DFT results

[r2SCAN+D4] gallium rhodium iodide GaRhI6 (Fdd2, no. 43): ΔEf = -0.41 eV/atom
[r2SCAN+D4] lithium bismuth copper sulfide Li4BiCuS4 (P-3m1, no. 164): ΔEf = -1.02 eV/atom
[DFT-r2SCAN] lithium nickel silicide LiNi2Si (Fm-3m, no. 225): ΔEf = -0.48 eV/atom
[r2SCAN+U] nickel molybdenum oxide Ni3MoO6 (C2, no. 5): ΔEf = -1.37 eV/atom